Calculations on the deposition of solid W by W(C6H6)2(g) + 6 H2O(g) → W(s) + C6H6(g) + 6 CO(g) + 9 H2(g) with rev-vdW-DF2 (remark: this method missed its lab check, putting depositions too far uphill) yield an electronic contribution to the reaction energy of 7.65 eV, a reaction Gibbs energy at 200 °C with all gaseous species at partial pressures of 1 bar of -0.08 eV, a reaction Gibbs energy at 300 °C with all gaseous species at partial pressures of 1 bar of -1.29 eV and a reaction Gibbs energy at 400 °C with all gaseous species at partial pressures of 1 bar of -2.52 eV.
With rev-vdW-DF2, we obtain for the reaction TiI4(g) + 10 SiH2I2(g) → TiSi2(s) + 8 SiHI3(g) + 6 H2(g) (remark: this method missed its lab check, putting depositions too far uphill) an electronic contribution to the reaction energy of -0.37 eV, a reaction Gibbs energy at 200 °C with all gaseous species at partial pressures of 1 bar of -1.55 eV, a reaction Gibbs energy at 300 °C with all gaseous species at partial pressures of 1 bar of -1.76 eV and a reaction Gibbs energy at 400 °C with all gaseous species at partial pressures of 1 bar of -1.99 eV.